{"compound": "Fe2PtNi9", "space_group": "P-3m1", "method": "GGA-PBE", "density of states within about 0.4 eV of the Fermi level [states/eV per atom]": 1.084, "spin polarisation near the Fermi level [%]": -57.04, "shear modulus (Hill average) [GPa]": 90.93, "Young's modulus (Hill average) [GPa]": 236.6, "elastic constant C11 [GPa]": 346.3, "elastic constant C12 [GPa]": 136.2}